Compound & Space group & System & Method & Remark & Result \\
\hline
the aqueous equilibrium [Ca(NO3)(H2O)6]⁺ ⇌ [Ca(NO3)(OH)(H2O)4] + H2O + H⁺ & - & ligand, in any protonation state: nitrate & PBE0-D3(BJ)/SMD//B3LYP-D4 with 12 explicit outer waters & the same calculation in ωB97M-V/SMD missed its lab check; the method's mean absolute error on like measurements is 2.2 log units; a species may have a lower form & ionisation constant pKa at 25 °C 9.9 \\
atomic H adsorbed on Si-terminated CoSi2(111) precovered with 3.4 (EtCp) per nm² & - & 1.49 nm² of surface per periodic cell & optB88-vdW//rev-vdW-DF2 & the same calculation in rev-vdW-DF2 missed its lab check on clean surfaces; the layer has a lower arrangement that the search missed & energy of formation from H$_2$(g) -0.46 eV \\
initially bare Rh(111), after adsorbing 1.3 Cl per nm² & - & reaction HCl(g) → Cl(surface) + 1/2 H2(g), 0.75 nm² cell & RPBE//r2SCAN+rVV10 & r2SCAN+rVV10 missed its lab check; its electronic state is in doubt; r2SCAN+rVV10's magnetism here may be an artefact & mean reaction energy between zero coverage and this coverage -0.73 eV \\
ordered In$_{0.25}$Al$_{0.75}$P & P-43m & K$_{\mathrm{i}}$, ordered alloy, elemental reference states for all atomic chemical potentials & rev-vdW-DF2 with HSE06 band edges & a lower state may be missing; not checked against measurements & ΔH$_f$ (E$_F$ = E$_{VBM}$ + E$_g$/2) 2.84 eV; most stable charge state with the Fermi level at midgap 1 e \\
a-In–Ga–Zn–O with cation ratio In:Ga:Zn = 3:2:1 & - & Ga atom (neighbours O at 1.86, 1.88, 1.94 and 2.10 Å; H at 1.63 Å; nearest metal Zn at 3.12 Å; 1.63 Å from the defect) at an O vacancy holding one H (charge +1; as H on metal; the missing O was bonded to 1 In, 2 Ga and 1 Zn; nearest metals Ga at 1.8 Å, In at 2.0 Å, Ga at 2.6 Å, Zn at 3.1 Å and Ga at 3.2 Å) & LAK ΔSCF on r2SCAN geometries & not checked against measurements; a learned potential made the glass; without the cell's charged background, about 0.2 eV higher per unit of positive charge & Ga 2p core-level binding energy shift relative to the Ga average in the defect-free film 0.04 eV \\
wurtzite AlN & P63mc & Ga on Al's site next to Ge on Al's site, charge +1, atom: Ge with 4 N at 1.87 to 1.88 Å, part of the defect & PBEsol ΔSCF on r2SCAN geometries & such values missed their lab check & Ge 2p BE shift referenced to the germanium-on-aluminum defect with charge +1 -0.03 eV \\
dititanium nitride (Ti$_2$N) & P4$_2$/mnm & Cd$_{\mathrm{i}}$ migration & RPBE on r2SCAN geometries & not checked against measurements & E$_m$ along [001] 0.29 eV; migration barrier in all three dimensions 2.09 eV; solution energy at the highest saddle point, relative to bulk Cd 6.59 eV \\
initially clean Mo(110) surface with Br at a coverage of 3.6 × 10¹⁴ cm⁻² & - & recoil ejection of MoBr from the surface, single trajectory, E$_{recoil}$ = 9.744 eV, whole-group kick of MoBr (shared ligands counted) outward along the surface normal, 10 Mo-Mo + 2 Br-Mo anchoring bonds, Mo depth 2.07 Å below the highest atom, 0.84 nm² cell at 0 K & r2SCAN molecular dynamics & - & MoBr height at 169.7 fs relative to its initial position 3.51 Å; MoBr height at 229.36 fs relative to its initial position 4.03 Å; MoBr height at 313.36 fs relative to its initial position 4.51 Å \\
ligand-loss step Al(dmap)(CH$_3$)$_2$* → Al(CH$_3$)$_2$* + dmap* on the Al-terminated (100) facet of NiAl & - & dmap: 1-dimethylamino-2-propoxide & harmonic transition-state theory on RPBE//rev-vdW-DF2 & - & log10 k$_f$(200 °C) in s⁻¹ 10.2; log10 k$_f$(300 °C) in s⁻¹ 10.7; log10 k$_f$(400 °C) in s⁻¹ 11.1; log10 of the site-normalized backward rate constant in s⁻¹ at unit coverages, 300 °C 6.1; log10 of the reaction probability per gas-surface collision at 300 °C -4.3 \\
P(CH$_3$)$_3$/η2-CuAl(001) (Al/Cu-terminated, b < c < a setting) & - & 1.23 nm² of surface per periodic cell & rev-vdW-DF2 & not checked against measurements & mean energy of adsorption per adsorbed species at 0.8 nm⁻² (more negative = stronger binding, zero = unbound) -1.37 eV; mean energy of adsorption per adsorbed species at 1.6 nm⁻² (more negative = stronger binding, zero = unbound) -1.32 eV; mean energy of adsorption per adsorbed species at 2.4 nm⁻² (more negative = stronger binding, zero = unbound) -1.23 eV; mean energy of adsorption per adsorbed species at 3.2 nm⁻² (more negative = stronger binding, zero = unbound) -1.02 eV \\
a-In–Ga–Zn–O with cation ratio In:Ga:Zn = 1:3:6 & - & Zn atom (bonded to 4 O at 1.91 to 2.00 Å), non-defective cell, melt-quench realization 6 & LAK on r2SCAN geometries & such values missed their lab check; a learned potential made the glass; the sign means little, as η is near 1 & QCC C_Q for Zn-67 -11.9 MHz \\
W replacing Hf near the interface of amorphous HfO$_2$ on a single WSe$_2$ layer & - & 5-coordinated site (all O) in amorphous HfO$_2$, 1.8 Å away from interface 1 & TASK & one site in one model; shallow levels aren't counted; includes a wider rearrangement of the stack & most stable charge state for E$_F$ at the valence band maximum of monolayer WSe$_2$ 2 e; stable charge state with the Fermi level at the conduction band minimum of monolayer WSe$_2$ 1 e \\
bare β-Ga2O3(010) & - & surface Ga atom (bonded to 5 O; 1.8 Å below the adsorbate-free surface's top heavy atom) beside reacted WF6 (split into F5W (on Ga and O) and F (on Ga)), coverage 0.73 per nm² & r2SCAN ΔSCF on r2SCAN+rVV10 geometries & its lab check passed, but had no case like this; the surface is metastable, as it has a lower form; its calibration, in a metal, may not carry over; other products may be lower & Ga 2p3/2 BE (vs. E$_{vac}$ of the adsorbate-free surface, one-point calibration to experiment) 1123.49 eV \\
homogeneous gas reaction in which MoF$_6$ and Ga(CH$_3$)$_3$ swap ligands to yield Mo(CH$_3$)F$_5$ and Ga(CH$_3$)$_2$F & - & - & PBE0-D3(BJ)//ωB97X-D3(BJ) (ωB97X-V for some structures) & not checked against measurements & ΔH‡ (298 K, singlet path, vs. separated reactants) 31.3 kJ/mol \\
rock salt magnesium oxide & - & Au$_{\mathrm{Mg}}$, μ$_{tot}$(q = +2) = 1 μB, μ$_{tot}$(q = +1) = 2 μB & HISS & the spin is unsure; a lower electronic state was found; such values missed their lab check & vertical emission energy for radiative capture of an electron by the defect in charge state +2 4.22 eV; E$_{abs}$ for electron photoemission to the conduction band from q = +1 (vertical) 7.55 eV; E$_{em}$ for hole capture at q = +1 (vertical, if radiative) 0.26 eV; optical ionization energy (vertical) for hole detrapping from charge +2 3.59 eV \\
SiH$_2$I$_2$ adsorbed on a silicon-terminated NbSi$_2$(10-12) slab precovered with 16.3 fluorine atoms per nm² & - & 1.53 nm² of surface per periodic cell & optB88-vdW//rev-vdW-DF2 & the same calculation in rev-vdW-DF2 missed its lab check on clean surfaces; the surface itself rearranges; it may split as it lands; the layer has a lower arrangement that the search missed; may include a further rebuilding of the surface & energy of adsorption (negative = exothermic) -0.57 eV \\
Si$_{0.5}$Ge$_{0.5}$(100)-(2×1):Cl with one Cl per dimer atom & - & O atom (bonded to 2 Si of the surface; one of 2 alike) of reacted O2 (split into 2 × O (on Si)), surface coverage 0.82 nm⁻² & PBEsol ΔSCF on r2SCAN+rVV10 geometries & one random arrangement of the alloy; other products may be lower & O 1s BE (vs. E$_{vac}$ of the adsorbate-free surface, one-point calibration to experiment) 537.12 eV \\
Si(100)-(2×1) slab with one OH at the same end of every dimer in a row and one H at the opposite end & - & Cl atom (bonded to Si; one of 2 alike) of intact adsorbed SiCl2, surface coverage 0.85 nm⁻² & r2SCAN ΔSCF on r2SCAN+rVV10 geometries & not checked against measurements; the surface is metastable, as it has a lower form; at best metastable, as a reacted form is lower & Cl 2p3/2 binding energy shift relative to Cl bonded to Si in gas-phase SiCl$_2$ -2.87 eV; initial-state contribution to the Cl 2p3/2 core-level shift relative to Cl bonded to Si in gas-phase SiCl$_2$ -1.19 eV; electronic relaxation part of the chlorine 2p3/2 XPS shift, referenced to Cl attached to Si in SiCl$_2$ vapour -1.68 eV \\
fluorinated rutile SnO2(110), with 9.3 F per nm² & - & reaction Sn(NH2)4* → Sn vacancy + Sn(NH2)4(g) at a top Sn atom (originally bonded to 5 O and 1 F), 1.29 nm² cell & rev-vdW-DF2//r2SCAN+rVV10 & not checked against measurements; a state is an ion pair, not a neutral adsorbed molecule; a state may be metastable; sensitive to the slab's thickness & etch product desorption energy 3.62 eV \\
Ir_3 cluster on α-cristobalite SiO$_2$(101) (2.4 OSiMe3/nm², 2.4 OH/nm²) & - & unreacted on the surface & r2SCAN+rVV10 & this method missed its lab check; may include a change of the surface itself; an atom lies within the surface; rests on an intact structure that is metastable against reacting with the surface; the flat form isn't level & E(heaped or upright) − E(flat-lying) 0.34 eV \\
a Ga dangling bond (backed by three N) near the interface of Al2O3 on Al0.25Ga0.75N(0001) & - & 0.9 Å into the Al0.25Ga0.75N from interface 1, the Ga face, (0001), of Al0.25Ga0.75N against Al2O3, total charge 0, reaction: among the atoms of Ga-F + H2O, a step that breaks Ga-F, O-Al, Al-F and O-H and forms O-H, Al-O and Al-F & HISS & one path at one site in one model; the reactants have a lower arrangement; not checked against measurements & ΔE$_{IS}$ relative to a lone neutral passivated DB and H$_2$O gas 0.68 eV \\
β-Si3N4(0001) with 6.0 NH2 and 6.0 NH per nm² & - & band of the rock of NH2 bonded to Si (mixed with the Si-N stretch of NH2 bonded to Si; one mode per cell) at the reacting site after the step N-MoCl4* + NH3 → N-MoCl3(NH2)* + HCl (earlier: MoCl5 binds at N-H and loses Cl as HCl; one surface proton had also moved), 1.5 nm² cell & DFT (PBEsol) & such values missed their lab check in r2SCAN+rVV10; the product may have lower forms & harmonic frequency 879 1/cm \\
adsorbed Si$_3$H$_8$ → adsorbed SiH$_3$SiHSiH$_3$ + adsorbed H on Ni/Si-terminated NiSi(111) bearing 1.9 acac ligands per nm² & - & 1.54 nm² cell, acac: acetylacetonate & harmonic transition-state theory on rev-vdW-DF2 & this method missed its lab check on clean surfaces' barriers; an adsorbed state may be short-lived & log10 k$_f$(200 °C) in s⁻¹ 12.7; log10 k$_f$(300 °C) in s⁻¹ 12.7; log10 k$_f$(400 °C) in s⁻¹ 12.6 \\
hydroxyl-terminated monoclinic-phase ZrO$_2$(001) carrying 7.5 bridging OH groups per nm², after 5.6 OH groups per nm² were each replaced by one F & - & removal of one surface atom as ZrF4(g), simulation cell with a 1.07 nm² cross-section parallel to the surface & r2SCAN+rVV10 & not checked against measurements; an upper bound & energy of removal at the most favourable site found, using surface ligands where any are needed 5.81 eV \\